DFT results

With PBEsol, Reuss's bound at 300 K, we obtain for Sc$_{2}$WAl$_{3}$ in R$\bar{3}$m, no. 166 a PBEsol Reuss bulk modulus K$_{R}$ at 300 K of 112.4 GPa.
With PBEsol, Reuss's bound at 300 K, we obtain for Ti$_{6}$PdAu in Pm$\bar{3}$, no. 200 a PBEsol Reuss bulk modulus K$_{R}$ at 300 K of 145.2 GPa.